Calculated properties

wurtzite GaN with Ti on 18.8% of the cation sites and compensating vacancies on 6.25% of the cation sites, stress-free, one quasi-random Ga36Ti9N48 cell, single domain; r²SCAN (remark: the same calculation in r2SCAN+rVV10 missed its lab check); piezoelectric constant d33 4.5 pm/V; piezoelectric constant d31 -1.7 pm/V; piezoelectric constant d15 -1.8 pm/V; piezoelectric constant d33,f of a clamped film (along c) 3.39 pm/V
wurtzite-structure GaN containing 12.5 at.% calcium and 12.5 at.% titanium relative to total cations, single-domain, fully relaxed Ga36Ca6Ti6N48 supercell, one special quasi-random structure; GGA-PBEsol (remark: the same calculation in r2SCAN+rVV10 missed its lab check); piezoelectric constant d33 6.6 pm/V; piezoelectric constant d31 -2.7 pm/V; piezoelectric constant d15 -3.7 pm/V; piezoelectric constant d33,f of a clamped film (along c) 4.40 pm/V
HfO2:(Gd,Nb) in the polar Pca2₁ phase, on 3.12% and 3.12% of cation sites respectively, cell and ions relaxed to zero stress, single Hf30GdNbO64 SQS cell, single-domain state, 1 along the long axis, 3 along P measured from the fluorite phase; GGA-PBEsol (remark: not checked against measurements); piezoelectric constant d33 -2.1 pm/V; piezoelectric constant d31 -3.0 pm/V; piezoelectric constant d32 -1.9 pm/V; piezoelectric constant d15 -2.7 pm/V; piezoelectric constant d24 8.1 pm/V; piezoelectric constant d33,f of a clamped film (along c) -3.63 pm/V
wurtzite-structure ZnO containing 4.17 at.% sodium and 4.17 at.% yttrium relative to total cations, single-domain, fully relaxed Zn44Na2Y2O48 supercell, one special quasi-random structure; DFT-LDA (remark: the same calculation in r2SCAN+rVV10 missed its lab check); piezoelectric constant d33 17.6 pm/V; piezoelectric constant d31 -8.2 pm/V; piezoelectric constant d15 -14.4 pm/V; piezoelectric constant d33,f of a clamped film (along c) 7.77 pm/V
polar orthorhombic HfO2 doped with 6.25% Y (cation-site basis) with both compensating (1.56%) and uncompensated (1.56%) vacancies on the O sites, cell and ions relaxed to zero stress, single Hf30Y2O62 SQS cell, single-domain state, 1 along the long axis, 3 along P measured from the fluorite phase; r²SCAN (remark: not checked against measurements); piezoelectric constant d33 -2.0 pm/V; piezoelectric constant d31 -2.8 pm/V; piezoelectric constant d32 -1.7 pm/V; piezoelectric constant d15 -2.8 pm/V; piezoelectric constant d24 7.1 pm/V; piezoelectric constant d33,f of a clamped film (along c) -3.33 pm/V
polar orthorhombic (Pca21) Hf0.5Zr0.5O2 with La on 18.8% of the cation sites and compensating vacancies on 4.69% of the O sites, stress-free, one quasi-random Hf13Zr13La6O61 cell, single domain, axis 1 the long one and 3 along the polarization as counted from fluorite; r²SCAN+rVV10 (remark: not checked against measurements; the polar phase is strongly distorted; functionals disagree widely); piezoelectric constant d33 1.1 pm/V; piezoelectric constant d33,f of a clamped film (along c) -0.06 pm/V
wz-ZnO with La and compensating vacancies on 8.33% and 4.17% of the cation lattice sites, respectively, single-domain, fully relaxed Zn42La4O48 supercell, one special quasi-random structure; HSE (remark: the same calculation in r2SCAN+rVV10 missed its lab check); piezoelectric constant d33 9.4 pm/V; piezoelectric constant d31 -4.4 pm/V; piezoelectric constant d15 -6.0 pm/V; piezoelectric constant d33,f of a clamped film (along c) 5.53 pm/V
w-Al0.83Sc0.17N with mutually compensating cation and nitrogen vacancies (2.08% and 2.08% of the respective sublattices), single-domain, fully relaxed Al39Sc8N47 supercell, one special quasi-random structure; r²SCAN+rVV10; piezoelectric constant d33 12.3 pm/V; piezoelectric constant d31 -4.3 pm/V; piezoelectric constant d15 -2.7 pm/V; piezoelectric constant d33,f of a clamped film (along c) 8.36 pm/V
wurtzite-structure GaN containing 12.5 at.% calcium and 12.5 at.% silicon relative to total cations, single-domain, fully relaxed Ga36Ca6Si6N48 supercell, one special quasi-random structure; r²SCAN (remark: the same calculation in r2SCAN+rVV10 missed its lab check); piezoelectric constant d33 3.6 pm/V; piezoelectric constant d31 -1.6 pm/V; piezoelectric constant d15 -3.7 pm/V; piezoelectric constant d33,f of a clamped film (along c) 2.51 pm/V
wurtzite AlN with Mg on 25% of the cation sites and W on 8.33% of the cation sites, stress-free, one quasi-random Al32Mg12W4N48 cell, single domain; GGA-PBEsol (remark: the same calculation in r2SCAN+rVV10 missed its lab check; the gap is narrow, which makes responses unsure); piezoelectric constant d33 12.9 pm/V; piezoelectric constant d31 -4.8 pm/V; piezoelectric constant d15 -3.6 pm/V; piezoelectric constant d33,f of a clamped film (along c) 8.60 pm/V
wurtzite GaN with Gd on 50% of the cation sites, stress-free, one quasi-random Ga24Gd24N48 cell, single domain; DFT-LDA (remark: the same calculation in r2SCAN+rVV10 missed its lab check; uncertain, as one strain is very soft); piezoelectric constant d33 33.9 pm/V; piezoelectric constant d31 -15.1 pm/V; piezoelectric constant d15 -4.0 pm/V
Al–Y co-doped polar o-phase ZrO2 (Pca2_1) with Al on 3.12% and Y on 3.12% of cation sites, compensated by vacancies on 1.56% of O sites, cell and ions relaxed to zero stress, single Zr30AlYO63 SQS cell, single-domain state, 1 along the long axis, 3 along P measured from the fluorite phase; DFT-LDA (remark: not checked against measurements); piezoelectric constant d33 -3.6 pm/V; piezoelectric constant d31 -0.8 pm/V; piezoelectric constant d32 -2.8 pm/V; piezoelectric constant d15 -1.3 pm/V; piezoelectric constant d24 11.4 pm/V; piezoelectric constant d33,f of a clamped film (along c) -4.81 pm/V
polar orthorhombic (Pca21) HfO2 with Sc on 3.12% of the cation sites and F on 1.56% of the anion sites, cell and ions relaxed to zero stress, single Hf31ScO63F SQS cell, single-domain state, 1 along the long axis, 3 along P measured from the fluorite phase; GGA-PBEsol (remark: not checked against measurements); piezoelectric constant d33 -1.9 pm/V; piezoelectric constant d31 -2.6 pm/V; piezoelectric constant d32 -1.9 pm/V; piezoelectric constant d15 -2.6 pm/V; piezoelectric constant d24 7.2 pm/V; piezoelectric constant d33,f of a clamped film (along c) -3.31 pm/V
wurtzite-structure ZnO containing 4.17 at.% sodium and 4.17 at.% boron relative to total cations, single-domain, fully relaxed Zn44Na2B2O48 supercell, one special quasi-random structure; HSE (remark: the same calculation in r2SCAN+rVV10 missed its lab check); piezoelectric constant d33 9.3 pm/V; piezoelectric constant d31 -4.5 pm/V; piezoelectric constant d15 -9.7 pm/V; piezoelectric constant d33,f of a clamped film (along c) 5.05 pm/V
ZrO2:(Sc,Nb) in the polar Pca2₁ phase, on 3.12% and 3.12% of cation sites respectively, cell and ions relaxed to zero stress, single Zr30ScNbO64 SQS cell, single-domain state, 1 along the long axis, 3 along P measured from the fluorite phase; r²SCAN (remark: not checked against measurements); piezoelectric constant d33 -1.8 pm/V; piezoelectric constant d31 -4.6 pm/V; piezoelectric constant d32 -3.0 pm/V; piezoelectric constant d15 -4.2 pm/V; piezoelectric constant d24 8.8 pm/V; piezoelectric constant d33,f of a clamped film (along c) -3.99 pm/V
orthorhombic Pca2_1 Hf0.5Zr0.5O2 doped with Sn on 6.25% of the cation sites, with uncompensated vacancies on 3.12% of the O sites, cell and ions relaxed to zero stress, single Hf15Zr15Sn2O62 SQS cell, single-domain state, 1 along the long axis, 3 along P measured from the fluorite phase; r²SCAN+rVV10 (remark: not checked against measurements); piezoelectric constant d33 -1.6 pm/V; piezoelectric constant d31 -3.4 pm/V; piezoelectric constant d32 -3.4 pm/V; piezoelectric constant d15 -3.9 pm/V; piezoelectric constant d24 7.3 pm/V; piezoelectric constant d33,f of a clamped film (along c) -3.69 pm/V